According to r2SCAN+rVV10 with HSE06 band edges, Ni2Ge(001) (Pnma)/Ba2ZrS4(001) (I4/mmm) (remark: this method failed a lab check: a barrier's change between two metals on one substrate) has an n-type Schottky barrier height of -0.55 eV and a p-type Schottky barrier height of 1.92 eV.
According to r2SCAN with HSE06 band edges, Hf5Si3 on a SiGe(110) substrate has an n-type Schottky barrier height of 0.41 eV and a p-type Schottky barrier height of 0.62 eV.
At the r2SCAN+rVV10 with HSE06 band edges level, Pd(111) (Fm-3m)/CaAgP(10-10) (P-62m) (remark: this method failed a lab check: a barrier's change between two metals on one substrate) shows an n-type Schottky barrier height of 0.01 eV and a p-type Schottky barrier height of 0.13 eV.
At the r2SCAN+rVV10 with HSE06 band edges level, La(0001) (P6_3/mmc)/LaAlO3(110) (Pm-3m) (remark: this method failed a lab check: a barrier's change between two metals on one substrate) shows an n-type Schottky barrier height of 0.57 eV and a p-type Schottky barrier height of 4.30 eV.
At the r2SCAN with HSE06 band edges level, ReO3 on a diamond(111) substrate (remark: this method failed its lab check) shows an n-type Schottky barrier height of 4.08 eV and a p-type Schottky barrier height of 1.22 eV.
At the r2SCAN+rVV10 with HSE06 band edges level, a film of Au(111) on scheelite-structured PbWO4(101) shows an n-type Schottky barrier height of 2.54 eV.
According to r2SCAN+rVV10 with HSE06 band edges, single-layer MoSSe (Se side down) supported on Ti(0001) (remark: this method failed a lab check: a barrier's change between two contacts, against spectra) has an n-type Schottky barrier height of 0.89 eV and a p-type Schottky barrier height of 1.057 eV.
According to r2SCAN+rVV10 with HSE06 band edges, Nb4N5(100) (I4/m)/GeO2(100) (P4_2/mnm) (remark: this method failed a lab check: a barrier's change between two metals on one substrate) has an n-type Schottky barrier height of -0.32 eV and a p-type Schottky barrier height of 4.07 eV.
According to r2SCAN+rVV10 with HSE06 band edges, TaN(10-11) (P-6m2)/KErTe2(0001) (R-3m) (remark: this method failed a lab check: a barrier's change between two metals on one substrate; 4f levels left out) has an n-type Schottky barrier height of 1.67 eV and a p-type Schottky barrier height of -0.03 eV.
At the r2SCAN with hybrid band edges level, an a-Al0.7Mg0.3O1.35/single-layer WSe2 gate stack (remark: a learned potential made the glass; this method failed its lab check) shows an electron injection barrier of 1.828 eV and a hole injection barrier of 3.365 eV.
According to r2SCAN+rVV10 with HSE06 band edges, Ta2Si(101) (I4/mcm)/BaCu2O2(112) (I4_1/amd) (remark: this method failed a lab check: a barrier's change between two metals on one substrate) has an n-type Schottky barrier height of 0.43 eV and a p-type Schottky barrier height of 2.15 eV.
At the r2SCAN+rVV10 with HSE06 band edges level, single-layer WSSe (S side down) supported on As(0001) (remark: this method failed a lab check: a barrier's change between two contacts, against spectra) shows an n-type Schottky barrier height of 0.352 eV and a p-type Schottky barrier height of 1.578 eV.
According to r2SCAN with HSE06 band edges, Ta5B6 on a BP(001) substrate (remark: this method failed its lab check) has an n-type Schottky barrier height of 1.36 eV and a p-type Schottky barrier height of 0.59 eV.
According to r2SCAN meta-GGA, interfacial antimony impurity on silicon lattice sites, TiSi(101) on Si(001) (1.69×10¹⁴ atoms/cm²) (remark: a nearly equal site gives another shift; an idealized interface; this method failed its lab check) has a Schottky barrier height for electrons of 0.10 eV and a SBH for holes of 0.68 eV.
At the r2SCAN+rVV10 with HSE06 band edges level, Zr(0001) (P6_3/mmc)/Sr3V2O8(0001) (R-3m) (remark: this method failed a lab check: a barrier's change between two metals on one substrate) shows an n-type Schottky barrier height of 0.65 eV and a p-type Schottky barrier height of 4.58 eV.
According to r2SCAN with HSE06 band edges, Tb on InAs(110) (remark: this method failed a lab check: a barrier's change between two contacts on one III–V crystal; this method failed a lab check: a barrier's change between two nitrides or other such compounds on Si or Ge; 4f levels left out) has an n-type Schottky barrier height of -0.58 eV and a p-type Schottky barrier height of 0.83 eV.